{"formula": "C", "sg": "Fd-3m", "case": "B on C's site next to Si on C's site, in its lowest form at each charge", "xc": "DFT-HSE06", "remark": "the pair may not be bound", "lowest principal value of the elastic dipole tensor for q = -1, EF = E_VBM (positive = expansive) [eV]": 31.0, "elastic dipole tensor, middle principal component, q = -1, EF at VBM, positive if the defect expands the lattice [eV]": 31.0, "maximum eigenvalue of the elastic dipole tensor Pij for q = -1 and EF = E_VBM (positive = expansive) [eV]": 31.6}
{"formula": "3C-SiC", "sg": "F-43m", "case": "F on C's site, in its lowest form at each charge", "xc": "DFT-HSE06", "remark": "not checked against measurements", "lowest principal value of the elastic dipole tensor for q = +2, EF = E_VBM (positive = expansive) [eV]": 7.0, "elastic dipole tensor, middle principal component, q = +2, EF at VBM, positive if the defect expands the lattice [eV]": 7.3, "maximum eigenvalue of the elastic dipole tensor Pij for q = +2 and EF = E_VBM (positive = expansive) [eV]": 7.3}
{"formula": "zircon-type ZrSiO4", "case": "La-on-Zr substitution (LaZr), ground-state structure at each charge state q", "xc": "DFT-r2SCAN", "remark": "not checked against measurements", "lowest principal value of the elastic dipole tensor for q = -1, EF = E_VBM (positive = expansive) [eV]": 24.2, "elastic dipole tensor, middle principal component, q = -1, EF at VBM, positive if the defect expands the lattice [eV]": 24.2, "maximum eigenvalue of the elastic dipole tensor Pij for q = -1 and EF = E_VBM (positive = expansive) [eV]": 26.1}
{"formula": "monoclinic HfO2", "sg": "P21/c", "case": "Ru in an interstitial position (Ru_i), ground-state structure at each charge state q", "xc": "DD-r2SCAN", "remark": "the supercell may bias an open shell's anisotropy; not checked against measurements", "lowest principal value of the elastic dipole tensor for q = +1, EF = E_VBM (positive = expansive) [eV]": 4.2, "elastic dipole tensor, middle principal component, q = +1, EF at VBM, positive if the defect expands the lattice [eV]": 12.1, "maximum eigenvalue of the elastic dipole tensor Pij for q = +1 and EF = E_VBM (positive = expansive) [eV]": 17.3}